Computed values

Mg2ZrAu (I4/mmm); r2SCAN+rVV10; density of states within about 0.2 eV of the Fermi level: 0.370 states/eV per atom
CrC2 (P6/mmm), using the CrB2 cell parameters; r²SCAN; density of states within about 0.2 eV of the Fermi level: 0.368 states/eV per atom; mean Fermi velocity: 5.559 10⁵ m/s; spin polarisation near the Fermi level: 9.04 %; largest spin moment on one atom: 2.759 μB